1. C2H6(ads) on RhAl(110) with Al/Rh termination: optB88-vdW//rev-vdW-DF2 (remark: the same calculation in rev-vdW-DF2 missed its lab check) adsorption energy (negative if bound) -0.29 eV, formation energy (against CH4(g) and H2(g)) 0.42 eV
2. Si(110):H (1 H per top Si), etch step (*Si)(*SiH)SiF2 + HF(g) + NH3(g) → (*Si)SiF3 + *SiH2 + NH3(g) (HF breaking the Si-Si chain bond, with NH3 as the proton's relay; once the site has reacted with 1 HF), 1.25 nm² cell: r2SCAN+rVV10 change in the cell's outward dipole (after the step, with any gaseous product gone, from the surface before the step) -0.04 e Å
3. the gas-phase dissociative electron attachment e⁻ + As(vinyl)2 → As(vinyl)⁻ + C2H3: B2GP-PLYP-D3(BJ)//ωB97X-D3(BJ) (remark: not checked against measurements) thermochemical threshold energy at 0 K 2.03 eV
4. NH adsorbed on hydroxylated m-ZrO2(-111), 4.5 bridging OH nm⁻², coverage 0.75 per nm², intact: r2SCAN+rVV10 deformation energy of the surface 0.64 eV, deformation energy of the adsorbate 0.01 eV, interaction energy of the deformed adsorbate and surface -2.76 eV, nonlocal dispersion term of the adsorption energy -0.14 eV, zero-point energy change on adsorption 0.23 eV, highest harmonic wavenumber of the adsorbate 3450 cm-1
5. polar-face SiO2/4H-SiC interface model 4, C atom (bonded to 3 Si at 1.78 to 1.79 Å; 0.0 Å from the defect's centre; 0.9 Å into the 4H-SiC from the interface at the C face (000-1) of 4H-SiC) at a C dangling bond (backed by three Si) (charge -1; 0.9 Å into the 4H-SiC from the interface at the C face (000-1) of 4H-SiC) in a stack: r2SCAN ΔSCF on HSE06 geometries (remark: atoms' shifts narrowly missed their lab check; one small model of the interface) core-level C 1s binding-energy shift (relative to the mean line inside the 4H-SiC without the defect) -2.07 eV
6. non-crystalline In-Zn oxide of metal composition In:Zn = 1:5, Zn atom (bonded to 4 O; 2.57 Å from the defect) at interstitial H (charge +1; as a hydroxyl; nearest metals Zn at 2.5 Å, Zn at 2.5 Å, Zn at 2.5 Å, Zn at 2.6 Å and Zn at 2.7 Å): r2SCAN meta-GGA (remark: not checked against measurements; a learned potential made the glass; without the cell's charged background, about 0.2 eV higher per unit of positive charge; with the core hole its sign may differ) initial-state Zn 1s binding-energy shift (relative to its element's mean in the defect-free film) 0.01 eV, initial-state Zn 1s binding-energy shift (relative to the same atom without the defect) 0.43 eV
7. SiClN(CH3)2 adsorbed on Si-terminated PtSi(011) (axes b < a < c): rev-vdW-DF2 net Bader charge on the adsorbate 0.04 e, work function change on adsorption (one adsorbate per 1.58 nm²) -0.69 eV, highest harmonic wavenumber of the adsorbate 3037 cm-1
8. free pair of neutral platinum and mercury atoms, lowest electronic state found, spin-unrestricted: scalar-relativistic r2SCAN (remark: spin-contaminated, so the true ground state's may differ) net number of unpaired spins (0.45 Å apart) 0.00, net number of unpaired spins (1.1 Å apart) 0.00, net number of unpaired spins (1.2 Å apart) 0.00, net number of unpaired spins (2.2 Å apart) 0.00, net number of unpaired spins (2.4 Å apart) 0.00